Compound; Case; Functional; Remark; Transition-state energy relative to the separated reactants [eV]; Activation energy from the adsorbed state [eV]; Transition-state energy difference between the inhibited and uninhibited surfaces (inhibited − uninhibited, each at its best site) [eV]; Final-state energy with products adsorbed, relative to reactants at infinite separation [eV]; ΔE_rxn (separated reactants → separated products) [eV]
amorphous SiO2 with 4.1 OH per nm²; "reaction O-H* + HfCl4 → O-HfCl3* + HCl at a full inhibitor layer of butylphosphonic acid (bound by BuPO3H2 + OH* → PC4H10O3* + H2O; 3.4 per nm²), less one molecule per cell,, 1.45 nm² cell"; rev-vdW-DF2//r2SCAN+rVV10; "not checked against measurements; one patch of a glass that a learned potential made; the slab has a lower form"; -0.80; 1.20; -0.33; -0.82; -0.78